When CrFe3O6 [R3, no. 146] (+1% biaxial strain in the (0001) plane) is calculated with PET-OMat-S (machine-learned potential), the E_strained − E_unstrained is 2.332 meV atom⁻¹ and the average of the two in-plane principal stresses (tension taken as positive) is 3.511 GPa.
When Co4GeSi3 [P2_1, no. 4] (+6.75% shear strain between [100] and [010]) is calculated with PBEsol, the E_strained − E_unstrained is 18.60 meV atom⁻¹ and the shear stress τ is 8.029 GPa.
When BaZnO2 [P3121] (+1.5% biaxial strain in the (0001) plane) is calculated with PBE, the E_strained − E_unstrained is 2.984 meV atom⁻¹ and the average of the two in-plane principal stresses (tension taken as positive) is 1.907 GPa.
We ran PET-MAD-S 1.6+D3(BJ) (machine-learned potential) on half-Heusler YPtBi (+2% uniaxial strain along [111]) and found that its E_strained − E_unstrained is 2.909 meV atom⁻¹ and its uniaxial stress σ (positive in tension) is 1.880 GPa.
We ran LDA on CdZnO2 [P3m1] (-2.25% biaxial strain in the (0001) plane) and found that its E_strained − E_unstrained is 6.744 meV atom⁻¹ and its average of the two in-plane principal stresses (tension taken as positive) is -3.648 GPa.
When InGaPSb [Pmm2, no. 25] (+0.8% biaxial strain in the (010) plane) is calculated with PBEsol, the E_strained − E_unstrained is 1.146 meV atom⁻¹ and the average of the two in-plane principal stresses (tension taken as positive) is 0.905 GPa.
We ran r²SCAN on ScInN2 [P4/mmm, no. 123] (+3.6% uniaxial strain along [110], other dimensions held) and found that its E_strained − E_unstrained is 14.42 meV atom⁻¹ and its uniaxial stress σ (positive in tension) is 9.898 GPa.
When Tl2TeCl6 [Fm-3m, no. 225] (+1.5% biaxial strain in the (001) plane) is calculated with LDA, the E_strained − E_unstrained is 0.805 meV atom⁻¹ and the average of the two in-plane principal stresses (tension taken as positive) is 0.474 GPa.
When paraelectric LiNbO3 (+3% biaxial strain in the (0001) plane) is calculated with LDA, the E_strained − E_unstrained is 15.21 meV atom⁻¹ and the average of the two in-plane principal stresses (tension taken as positive) is 7.841 GPa.
When NbRu [P4/mmm] (+2.4% uniaxial strain along [110]) is calculated with PET-OMat-S (machine-learned potential), the E_strained − E_unstrained is 3.932 meV atom⁻¹ and the uniaxial stress σ (positive in tension) is 3.310 GPa.
We ran LDA on delafossite PdCoO2 (+2% biaxial strain in the (0001) plane, other dimensions held) and found that its E_strained − E_unstrained is 11.49 meV atom⁻¹ and its average of the two in-plane principal stresses (tension taken as positive) is 9.413 GPa.
When CdZnSSe [P3m1, no. 156] (+2% biaxial strain in the (0001) plane, other dimensions held) is calculated with Stillinger-Weber (force field), the E_strained − E_unstrained is 9.623 meV atom⁻¹ and the average of the two in-plane principal stresses (tension taken as positive) is 3.180 GPa.
When CSi7 [Amm2, no. 38] (-1% uniaxial strain along [010]) is calculated with PET-OMat-S (machine-learned potential), the E_strained − E_unstrained is 0.894 meV atom⁻¹ and the uniaxial stress σ (positive in tension) is -1.512 GPa.
When Zn5C2Te [P-62m, no. 189] (-1% biaxial strain in the (0001) plane) is calculated with MACE-MPA-0+D3(BJ) (machine-learned potential), the E_strained − E_unstrained is 1.256 meV atom⁻¹ and the average of the two in-plane principal stresses (tension taken as positive) is -1.173 GPa.
We ran PBEsol on Sr2TiRuO6 [I4/m, no. 87] (-1.6% biaxial strain in the (001) plane) and found that its E_strained − E_unstrained is 7.196 meV atom⁻¹ and its average of the two in-plane principal stresses (tension taken as positive) is -5.755 GPa.
When TiWN2 [P-6m2, no. 187] (+1% biaxial strain in the (0001) plane) is calculated with SevenNet-l3i5 (machine-learned potential) (remark: doubtful: it relaxed to a cell whose proportions differ from the given one's by over 8%), the E_strained − E_unstrained is 2.839 meV atom⁻¹ and the average of the two in-plane principal stresses (tension taken as positive) is 4.662 GPa.
When calcite-type ZnCO3 (-3% biaxial strain in the (10-10) plane, other dimensions held) is calculated with PET-OMat-S (machine-learned potential), the E_strained − E_unstrained is 16.10 meV atom⁻¹ and the average of the two in-plane principal stresses (tension taken as positive) is -9.381 GPa.
We ran PBE on Al2TaNbN4O2 [P1, no. 1] (-2.4% uniaxial strain along [100], other dimensions held) and found that its E_strained − E_unstrained is 4.388 meV atom⁻¹ and its uniaxial stress σ (positive in tension) is -3.382 GPa.
When Fe4CoPt5 [P4/mmm, no. 123] (-2.25% uniaxial strain along [100]) is calculated with EAM (force field), the E_strained − E_unstrained is 3.459 meV atom⁻¹ and the uniaxial stress σ (positive in tension) is -3.913 GPa.
We ran r²SCAN on an ultrathin sheet of ZrNCl (+1.5% uniaxial strain in its plane, at right angles to a shortest lattice vector) and found that its E_strained − E_unstrained is 1.586 meV atom⁻¹ and its uniaxial stress as force per unit width (positive for tension) is 1.910 N/m.
We ran CHGNet 0.3.0 (machine-learned potential) on HfZrO4 [Pc, no. 7] (-2.4% biaxial strain in the (001) plane) and found that its E_strained − E_unstrained is 14.48 meV atom⁻¹ and its average of the two in-plane principal stresses (tension taken as positive) is -8.373 GPa.
When Cu2FeSnS4 [I-42m] (+4.5% uniaxial strain along [110], other dimensions held) is calculated with PET-OMat-S (machine-learned potential), the E_strained − E_unstrained is 13.04 meV atom⁻¹ and the uniaxial stress σ (positive in tension) is 4.361 GPa.
We ran MACE-MPA-0 (machine-learned potential) on Ge2N2O [Cmc2_1, no. 36] (+2.4% biaxial strain in the (100) plane, other dimensions held) and found that its E_strained − E_unstrained is 9.777 meV atom⁻¹ and its average of the two in-plane principal stresses (tension taken as positive) is 4.454 GPa.
When α-NaOH [Cmcm, no. 63] (+1.5% biaxial strain in the (001) plane) is calculated with PBEsol, the E_strained − E_unstrained is 0.773 meV atom⁻¹ and the average of the two in-plane principal stresses (tension taken as positive) is 0.948 GPa.
When Ga2AlAs3 [P3m1, no. 156] (+3% biaxial strain in the (0001) plane, other dimensions held) is calculated with GFN1-xTB (tight binding), the E_strained − E_unstrained is 16.16 meV atom⁻¹ and the average of the two in-plane principal stresses (tension taken as positive) is 3.542 GPa.
We ran GFN1-xTB (tight binding) on Ge3Sn [P-4m2, no. 115] (+2.4% uniaxial strain along [110], other dimensions held) and found that its E_strained − E_unstrained is 4.580 meV atom⁻¹ and its uniaxial stress σ (positive in tension) is 2.296 GPa.
We ran MACE-MPA-0 (machine-learned potential) on Pd2TeSe3 [P2_1, no. 4] (+1.6% biaxial strain in the (010) plane) and found that its E_strained − E_unstrained is 2.593 meV atom⁻¹ and its average of the two in-plane principal stresses (tension taken as positive) is 1.182 GPa.
We ran PET-OMat-S (machine-learned potential) on NiWO4 [P2/c] (-2.4% uniaxial strain along [001]) and found that its E_strained − E_unstrained is 4.508 meV atom⁻¹ and its uniaxial stress σ (positive in tension) is -5.322 GPa.
When B1 LaSb (+1.5% biaxial strain in the (001) plane) is calculated with PET-OMat-S (machine-learned potential), the E_strained − E_unstrained is 6.014 meV atom⁻¹ and the average of the two in-plane principal stresses (tension taken as positive) is 1.755 GPa.
When Ge3Si7 [Imm2, no. 44] (+1.6% biaxial strain in the (001) plane) is calculated with optB86b-vdW (remark: doubtful: it includes the strain energy of another functional's geometry), the E_strained − E_unstrained is 0.330 meV atom⁻¹.
When Mn2Fe2PdNi3 [P4mm] (+1.5% uniaxial strain along [001]) is calculated with PET-OMat-S (machine-learned potential), the E_strained − E_unstrained is 0.857 meV atom⁻¹ and the uniaxial stress σ (positive in tension) is 1.459 GPa.
We ran PBEsol on Co2GeS2Se [P2_1, no. 4] (+2.4% biaxial strain in the (010) plane, other dimensions held) and found that its E_strained − E_unstrained is 18.09 meV atom⁻¹ and its average of the two in-plane principal stresses (tension taken as positive) is 8.324 GPa.